Task: estimate the PET-MAD-S 1.6 (machine-learned potential) result for a neutral S-on-Pt antisite (site 1 of 5) in Pt5SSe8Te (P3m1) (pure-element reservoirs, 45-atom supercell) (remark: doubtful: it includes the strain energy of another functional's geometry).
Answer: defect formation energy 2.71 eV

Q: What does PET-OMAD-S (machine-learned potential) give for Pt4SeS7 (Pm) (remark: doubtful: it includes the strain energy of another functional's geometry)?
A: The ΔH_mix relative to PtS2 (R-3m) and PtSe2 (R-3m) is 2.847 meV/atom.

Task: estimate the HSE06 result for Al12AuPtSr2 (I4/mmm).
Answer: bulk elastic modulus 78 GPa

Q: What does GW (G0W0@PBEsol) give for a neutral Se-on-Te antisite (site 3 of 6) in Mo4SSeTe6 (Cm) (24-atom cell)?
A: The calculated largest eigenvalue gap in the neighborhood of the Fermi level is 0.742 eV and the calculated E_gap (HOMO-LUMO) is 0.742 eV.